Crystal  Space group  System  Theory  Computed band gap [eV]
CuNbS₃  R3̄, No. 148  -  DFT-LDA  0.00
CaO₈Sb₂Sn  Cmmm, No. 65  -  B3PW91  2.71
PtRu₇  Fmm2, No. 42  -2% axial strain in the [010] direction  DFT (PBEsol)  0.00
F₂HgMn  C2/m, No. 12  (001) plane strained biaxially by +3%, remaining dimensions unchanged  GW (G0W0 from r²SCAN)  1.90